ωB97X-D3(BJ) predicts that gaseous Si(NMe2)3⁻ (singlet, anion of: tris(dimethylamido)silicon) has a Hirshfeld charge q(Si) of 0.02 e, a minimum Hirshfeld charge of any NMe2 ligand of -0.34 e and a highest net Hirshfeld charge of any dimethylamide ligand of -0.33 e.
ωB97X-D3(BJ) gives gaseous Si(OH)(OtBu)3 (name: tris(tert-butoxy)(hydroxy)silane) a Hirshfeld charge q(Si) of 0.54 e, a q$_{Hirshfeld}$(OH) of -0.14 e and a Hirshfeld charge on each tert-butoxo ligand of -0.13 e.
ωB97X-D3(BJ) gives gaseous SiHFI⁻ (singlet, anion of: fluoroiodosilyl radical) a Hirshfeld charge q(Si) of -0.12 e, a Hirshfeld charge q(H) of -0.16 e, a Hirshfeld charge q(F) of -0.29 e and a Hirshfeld charge q(I) of -0.43 e.
ωB97X-D3(BJ) gives gaseous SiMe(CF3)⁺ (doublet, cation of: methyl(trifluoromethyl)silicon) a Hirshfeld charge q(Si) of 0.74 e, a total Hirshfeld charge of the methyl group of 0.17 e, a trifluoromethyl group charge (Hirshfeld) of 0.09 e, a spin population (Hirshfeld) of the silicon atom of 0.69, a Hirshfeld spin population on the methyl ligand of 0.13 and a Hirshfeld spin population on the CF3 ligand of 0.18.